Computed values

At the PBEsol level, AgCd2Li2 [P4/m, tetragonal] (superlattice period 1 + 1) shows a N(E) within ~0.4 eV of EF of 0.306 states/eV per atom.

According to PBEsol, Ru3Ir3Nb2 [P-3m1, trigonal] (superlattice period 2 + 2) has a N(E) within ~0.4 eV of EF of 0.960 states/eV per atom, a G_VRH of 161.6 GPa, a VRH-averaged elastic modulus E of 414.5 GPa, a polycrystalline Poisson's ratio ν (Hill average) of 0.282, a polycrystalline longitudinal elastic wave velocity vl of 5.902 km s⁻¹ and a shear sound speed (polycrystalline) of 3.250 km s⁻¹.

According to PBEsol+SOC, AlB2-type lutetium diboride [P6/mmm, hexagonal] has a N(E) within ~0.4 eV of EF of 0.289 states/eV per atom.

At the LDA level, Pt2B [P63/mmc] shows a N(E) within ~0.4 eV of EF of 0.527 states/eV per atom.

According to PBEsol, Mg2TiNb2In [Amm2] (1 + 1 superlattice) has a N(E) within ~0.4 eV of EF of 0.972 states/eV per atom.

At the r2SCAN level, FeZr3Hf3Se2 [P-62m, hexagonal] (superlattice period 1 + 1) shows a N(E) within ~0.4 eV of EF of 0.712 states/eV per atom.

At the r²SCAN+SOC level, RhIrGe2 [Pmc21, orthorhombic] (superlattice period 1 + 1) shows a N(E) within ~0.4 eV of EF of 0.475 states/eV per atom.

According to OFR2, Al2Y3Cd [P4/mmm, tetragonal] has a N(E) within ~0.4 eV of EF of 0.545 states/eV per atom.

According to LDA, RhCoTiSi [Cmme, orthorhombic] (superlattice period 1 + 1) has a N(E) within ~0.4 eV of EF of 0.639 states/eV per atom and a largest single-site spin moment (m_max) of 0.001 μB.

According to HSEsol, Pt2YbAs2 [Fmmm, orthorhombic] has a N(E) within ~0.4 eV of EF of 0.374 states/eV per atom.

At the HSE06 level, MoSnTa2S6Se2 [Pm, monoclinic] (superlattice period 1 + 1) shows a N(E) within ~0.4 eV of EF of 0.265 states/eV per atom.

According to PBEsol, NiMnPdCo [P3m1, trigonal] (superlattice period 3 + 3) (remark: doubtful) has a N(E) within ~0.4 eV of EF of 1.435 states/eV per atom, a spin polarisation in the vicinity of the Fermi level of -20.64 % and a largest single-site spin moment (m_max) of 1.790 μB.

At the PBEsol level, Pd4AlHfCd2 [P4/mmm, tetragonal] (superlattice period 1 + 1) shows a N(E) within ~0.4 eV of EF of 0.449 states/eV per atom.

According to rev-vdW-DF2, TiSeS [R3m, rhombohedral] (superlattice period 2 + 2) has a N(E) within ~0.4 eV of EF of 0.341 states/eV per atom.

According to optB86b-vdW, PdAg4 [Immm] has a N(E) within ~0.4 eV of EF of 0.314 states/eV per atom.

According to LDA, Ca2Pd4SnGeSi2 [P4mm] (1 + 1 superlattice) has a N(E) within ~0.4 eV of EF of 0.514 states/eV per atom.